ordered In₀.₂₅Al₀.₇₅N (Pmn2₁, #31)
functional: HSE06
theoretical E_g^dir: 3.98 eV
theoretical band-gap energy (incl. SOC): 3.98 eV
calculated density: 4.56 g cm⁻³
formation energy ΔE_cp relative to the most competing phases: 41 meV per atom